Simulation summary

At the rev-vdW-DF2//r²SCAN+rVV10 level, the reaction O-Hf(C5H5)(NMe2)2* + NH3 → O-Hf(NH2)(NMe2)2* + CpH (co-reactant's ligand exchange; following O-H* + HfCp(NMe2)3 → O-Hf(C5H5)(NMe2)2* + HNMe2; the grafted Hf is bonded to one O of the surface) on low-cristobalite SiO2(101) with 4.9 single silanol groups per square nanometre (1.63 nm² surface cell) (remark: not checked against measurements) shows an adsorption energy before reaction (negative if bound) of -0.70 eV, an energy of the separated products relative to the separated reactants of 0.86 eV, a ΔE_rxn from the separated reactants to the separated products, at the most favourable site found of 0.67 eV, an energy of the adsorbed products relative to the separated reactants, before desorption of 0.38 eV and an energy cost of desorbing the gaseous product from the surface of 0.48 eV. According to RPBE//r²SCAN+rVV10, the etch step (*Si)GeCl3 + HF(g) → *SiH + GeCl3F(g) (HF breaking the last Ge-Si back bond) on Si(111), with one H on each top Si atom (1.15 nm² cell) (remark: not checked against measurements) has an adsorption energy before reaction (negative if bound) of -0.05 eV, a ΔE (separated reactants → separated products) of -0.23 eV, a ΔE from separated reactants to adsorbed products, prior to desorption of -0.07 eV and a desorption energy of the gaseous reaction product of -0.16 eV. According to r²SCAN+rVV10, the reaction SiH4(g) + Cl* → H* + SiH3Cl(g) (exchange with a surface group; the two bonds swap partners) at a surface Si atom on Cl-covered Si(001)-2×1, with one Ge atom just under the site (2.36 nm² surface cell) (remark: not checked against measurements) has an adsorption energy before reaction (negative if bound) of -0.13 eV, an energy of the separated products relative to the separated reactants of 0.00 eV and an energy of the adsorbed products relative to the separated reactants, before desorption of 0.08 eV. At the ωB97M-V//r²SCAN+rVV10 level, the reaction N-H* + SiMe3Cl → N-SiMe3* + HCl (first ligand exchange) on β-Si3N4(0001) terminated with 6.0 NH2 and 6.0 NH groups per nm² (1.50 nm² surface cell) (remark: not checked against measurements) shows an adsorption energy before reaction (negative if bound) of -0.47 eV, an energy of the separated products relative to the separated reactants of 0.27 eV, an energy of the adsorbed products relative to the separated reactants, before desorption of 0.15 eV and an energy cost of desorbing the gaseous product from the surface of 0.12 eV. According to rev-vdW-DF2//r²SCAN+rVV10, the reaction SiH2Cl2(g) → SiHCl2* + H* (dissociative adsorption) at two bonded surface atoms (bare Ge and bare Ge) on otherwise H-covered Ge(110) (1.36 nm² cell) (remark: not checked against measurements) has an adsorption energy before reaction (negative if bound) of -0.34 eV and a reaction energy relative to the separated reactants of -1.32 eV.